| Compound | Case | Theory | Remark | Peak recoil kinetic energy of any single Si atom in the slab [eV] | Peak recoil kinetic energy of any single N atom in the slab [eV] | Peak recoil kinetic energy of any single F atom in the slab [eV] | Peak recoil kinetic energy of any single H atom in the slab [eV] |
|---|---|---|---|---|---|---|---|
| a-Si3N4 with F and NH after structural rearrangement | one impact of a neutral 5 eV H atom, normal incidence, aim point 0.1 Å from the highest-lying Si, line–atom distances 0.69 Å (F, 0.6 Å above top) and 0.10 Å (Si, 0.8 Å below top), 0 K slab | r²SCAN molecular dynamics | the total energy wasn't well conserved; one trajectory, not a mean; a learned potential made the glass | 0.16 | 0.07 | 0.70 | 0.05 |